First-principles data

Formula	Symmetry	Case	Method	Result
Al₃Ga₂As₄Sb (112̄0) surface	R3m	film 4.1 angstroms in thickness	PBE	average nearest-neighbor distance 2.453 Å; film thickness t from the outermost nuclear positions 3.032 Å; smallest interatomic separation 2.420 Å
SnCuNi₂ (001) surface	Cmcm	film 6.5 angstroms in thickness	PBE	average nearest-neighbor distance 2.571 Å; film thickness t from the outermost nuclear positions 4.698 Å; smallest interatomic separation 2.513 Å
scheelite-type PbWO4	I41/a	(001) surface, 6.1 Å film	PBE	average nearest-neighbor distance 1.917 Å; film thickness t from the outermost nuclear positions 4.788 Å; smallest interatomic separation 1.756 Å
ZrHfSi₂	-	film, in (100) orientation,, ~11 Å thick, indexed on the ordered crystal's axes, outermost Zr replaced by Ti	PBE	average nearest-neighbor distance 2.602 Å; vertical distance between the top and bottom atoms 9.027 Å; first-neighbor distance from a substitutional site to the film's host atoms 2.544 Å
L11 NiCu	R-3m	(10-10) surface, 3.5 Å film	LDA	average nearest-neighbor distance 2.353 Å; film thickness t from the outermost nuclear positions 2.442 Å; smallest interatomic separation 2.291 Å
Sc5InN6	C2/m	(100) surface, 14.3 Å film	PBEsol	average nearest-neighbor distance 2.163 Å; film thickness t from the outermost nuclear positions 12.79 Å; smallest interatomic separation 2.104 Å
α-Al2O3	R-3c	(10-11) surface, 7.9 Å film	PBE	average nearest-neighbor distance 1.782 Å; film thickness t from the outermost nuclear positions 7.802 Å; smallest interatomic separation 1.716 Å
CrGeTe2	Pnnm	(001) surface, 4.1 Å film	PBE	average nearest-neighbor distance 2.746 Å; film thickness t from the outermost nuclear positions 2.070 Å; smallest interatomic separation 2.741 Å
Heusler Ni₂MnSb (110) surface	Fm3̄m	film 8.3 angstroms in thickness	LDA	average nearest-neighbor distance 2.461 Å; film thickness t from the outermost nuclear positions 7.189 Å; smallest interatomic separation 2.432 Å
PdPtSi₂ (100) surface	Pmn2₁	film 5.3 angstroms in thickness	PBE	average nearest-neighbor distance 2.402 Å; film thickness t from the outermost nuclear positions 3.368 Å; smallest interatomic separation 2.384 Å
PbGeO₄	-	film, in (010) orientation,, ~10 Å thick ({110} of the parent tetragonal lattice), outermost O replaced by Se	PBE	average nearest-neighbor distance 2.042 Å; vertical distance between the top and bottom atoms 11.48 Å; first-neighbor distance from a substitutional site to the film's host atoms 2.605 Å
rock salt scandium mononitride (001) surface	-	film 20.1 angstroms in thickness	PBEsol	average nearest-neighbor distance 2.205 Å; film thickness t from the outermost nuclear positions 17.77 Å; smallest interatomic separation 2.162 Å
HfTe2	P-3m1	sheet, 4 layers	PBE+D3(BJ)	average nearest-neighbor distance 2.872 Å; vertical distance between the top and bottom atoms 23.42 Å; mean layer spacing 6.607 Å
ZnSnTeSe	R3m	nanosheet, 2 monolayers	rev-vdW-DF2	average nearest-neighbor distance 2.701 Å; vertical distance between the top and bottom atoms 28.05 Å; mean layer spacing 15.25 Å
CuNiCo (100) surface	Imm2	film 6.2 angstroms in thickness	PBEsol	average nearest-neighbor distance 2.377 Å; film thickness t from the outermost nuclear positions 4.958 Å; smallest interatomic separation 2.298 Å
Sn2Si3C2Ge3	R3m	(11-20) surface, 7.5 Å film	r2SCAN	average nearest-neighbor distance 2.135 Å; film thickness t from the outermost nuclear positions 7.471 Å; smallest interatomic separation 1.781 Å
clinopyroxene MgGeO3	C2/c	(001) surface, 10.2 Å film	PBEsol	average nearest-neighbor distance 1.807 Å; film thickness t from the outermost nuclear positions 9.071 Å
BiSbSeTe2	R3m	sheet, 1 layer	PBE+D3(BJ)	average nearest-neighbor distance 3.005 Å; vertical distance between the top and bottom atoms 7.176 Å; lattice parameter along the a axis 4.210 Å
AlScN₂ (110) surface	P4/mmm	film 6.4 angstroms in thickness	PBEsol	average nearest-neighbor distance 2.066 Å; film thickness t from the outermost nuclear positions 4.381 Å; smallest interatomic separation 1.958 Å
V₄Ta	-	film, in (110) orientation,, ≈8-Å-thick layer, film plane {321} in the underlying cubic frame, outermost V exchanged for Nb	PBE	average nearest-neighbor distance 2.537 Å; vertical distance between the top and bottom atoms 7.252 Å
In3GaSe3S	Pm	sheet, 2 layers	PBE+D3(BJ)	average nearest-neighbor distance 2.542 Å; vertical distance between the top and bottom atoms 13.57 Å; mean layer spacing 8.175 Å
In2AlP2As	P3m1	(11-20) surface, 10.4 Å film	PBE	average nearest-neighbor distance 2.477 Å; film thickness t from the outermost nuclear positions 8.901 Å; smallest interatomic separation 2.332 Å
AlGaAsSb (010) surface	Cm	film 10.5 angstroms in thickness	PBE	average nearest-neighbor distance 2.523 Å; film thickness t from the outermost nuclear positions 9.193 Å; smallest interatomic separation 2.430 Å
Al₅P₃Sb₂ (100) surface	I4̄m2	film 8.1 angstroms in thickness	PBEsol	average nearest-neighbor distance 2.410 Å; film thickness t from the outermost nuclear positions 7.474 Å; smallest interatomic separation 2.337 Å
AlCuAg₂ (010) surface	Cm	film 7.4 angstroms in thickness	r2SCAN	average nearest-neighbor distance 2.556 Å; film thickness t from the outermost nuclear positions 5.882 Å; smallest interatomic separation 2.425 Å
trigonal LN (112̄0) surface	-	film 10.4 angstroms in thickness	PBE	average nearest-neighbor distance 1.884 Å; film thickness t from the outermost nuclear positions 9.799 Å; smallest interatomic separation 1.778 Å
CdHgTe2	R3m	(11-20) surface, 9.2 Å film	PBEsol	average nearest-neighbor distance 2.767 Å; film thickness t from the outermost nuclear positions 7.446 Å; smallest interatomic separation 2.759 Å
CaSiGe (112̄0) surface	R3m	film 11.7 angstroms in thickness	r2SCAN	average nearest-neighbor distance 2.606 Å; film thickness t from the outermost nuclear positions 10.07 Å; smallest interatomic separation 2.361 Å
Sn₂KAsBr₂ (112̄0) surface	P6̄m2	film 4.2 angstroms in thickness	r2SCAN	average nearest-neighbor distance 2.872 Å; film thickness t from the outermost nuclear positions 2.098 Å; smallest interatomic separation 2.770 Å
α-magnesium dichloride	-	nanosheet, 1 ML	PBE+D3(BJ)	average nearest-neighbor distance 2.508 Å; vertical distance between the top and bottom atoms 2.765 Å; lattice parameter along the a axis 3.625 Å
copper (Cu)	-	film, in (111) orientation,, approx. thickness 10 Å, Ni instead of the outermost Cu	PBE	average nearest-neighbor distance 2.519 Å; vertical distance between the top and bottom atoms 8.286 Å; first-neighbor distance from a substitutional site to the film's host atoms 2.508 Å
RbCs (100) surface	P4/mmm	film 17.4 angstroms in thickness	PBE	average nearest-neighbor distance 5.170 Å; film thickness t from the outermost nuclear positions 15.28 Å; smallest interatomic separation 5.107 Å